Calculated properties

Ag4InSb (space group F-43m, No. 216)
functional: r2SCAN meta-GGA
states at the Fermi level per eV per atom of its element (Ag 4d): 0.038
states at the Fermi level per eV per atom of its element (In 5s): 0.15
states at the Fermi level per eV per atom of its element (In 5p): 0.29
states at the Fermi level per eV per atom of its element (Sb 5s): 0.070
states at the Fermi level per eV per atom of its element (Sb 5p): 0.55

Ca5LaTl6 (space group Cmmm, No. 65)
functional: r2SCAN meta-GGA
electrons per atom (filled shells, Tl 6p): 2.5
band centre from the Fermi level (filled shells, Tl 6p): -1.51 eV

V2CoRh (space group P4/mmm)
functional: r2SCAN meta-GGA
largest spin moment within a sphere: 1.18 μB

rhombohedral YOCl
functional: HSE06 hybrid DFT
theoretical least direct gap: 6.29 eV
theoretical band gap with spin-orbit coupling: 5.79 eV